[DFT-r2SCAN] SrPuN2 in R-3m: V/N = 17 A^3/atom
[DFT-r2SCAN] Cu2US4 in Imma: V/N = 20 A^3/atom